Computed values

Task: estimate the DFT-r2SCAN result for a neutral Ge vacancy (site 3 of 5) in SiGe5N8 (Pm) (28-atom cell, from the pure elements).
Answer: formation energy 9.07 eV

Q: What does DFT-PBE give for a Bi$_{\mathrm{Sn}}$ center (next to 6 S) in ordered SnS$_{1.75}$Te$_{0.25}$ (#160) (sublattice concentration 1/8) (remark: doubtful: it includes the strain energy of another functional's geometry)?
A: The substitution energy is 1.09 eV.